When the etch step (*O)SiF3 + HF(g) + NH3(g) → *OH + NH3(g) + SiF4(g) (HF breaking the last Si-O back bond, with NH3 as the proton's relay) on α-cristobalite SiO2(101) with 4.9 single silanols per nm² (1.63 nm² cell) is calculated with rev-vdW-DF2//r2SCAN+rVV10 (remark: r2SCAN+rVV10 missed its lab check on barriers; a barrierless path may exist; a higher saddle may lie on the way; a lower path may exist; the saddle covers only a later part of the step; the saddle covers only part of the step), the reverse barrier (from an intermediate) is 0.41 eV.